Within HSE06, Cs3CuSn4 (Pmmn) is found to have a net magnetization of 0.00 μ_B/atom.

Within r2SCAN, Sc2SnN (P63/mmc) is found to have a net magnetization of 0.00 μ_B/atom.

hexagonal Ta3As2Se (P-62m) was studied in r2SCAN+rVV10, where its formation enthalpy equals -0.62 eV per atom.

a tetragonal BaSbO3(100) slab (I4/m) was studied in r2SCAN (remark: perhaps lowered by a distortion), where its surface energy per unit area equals 0.38 J m⁻².

rhombohedral ZnPt3O7 (R-3) was studied in HSE06, where its calculated minimum direct band gap equals 3.26 eV, its volumetric mass density equals 9.49 g/cm^3 and its decomposition energy (negative if stable) equals 30 meV/atom.

trigonal Ir2Ga3 (P-3m1) was studied in r2SCAN, where its cell volume per atom equals 15.7 Å³/atom.

Within r2SCAN, hexagonal Ta3B8 (P6/mmm) is found to have a net magnetization of 0.00 μ_B/atom.

Within r2SCAN+U, an orthorhombic KNi2CoO6(001) slab (Cmcm) (non-spin-polarized) (remark: may be polar) is found to have a surface energy per unit area of 1.06 J m⁻².

tetragonal Cu5CdSn2Te4Se4 (P-42m) was studied in r2SCAN, where its net magnetization equals 0.00 μ_B/atom.

Within HSE06, cubic AcN (Fm-3m) is found to have a calculated minimum direct band gap of 0.50 eV, a calculated SOC-corrected band gap of 0.24 eV, a volumetric mass density of 9.56 g/cm^3 and a decomposition energy (negative if stable) of 22 meV/atom.

Measurements on AgAlSe2 (chalcopyrite, I-42d) find a band gap of 2.55 eV. cubic AgAlSe2 (P213) was studied in HSE06, where its calculated minimum direct band gap equals 1.35 eV.

tetragonal CuAl4 (I4/mmm) was studied in r2SCAN, where its width of the photon-energy range with indefinite permittivity equals 0.00 eV, its CIELAB chroma equals 3, its CIELAB L* equals 92, its a* equals -1, its b* value equals -3 and its minimum plasma frequency over polarization directions equals 8.25 eV.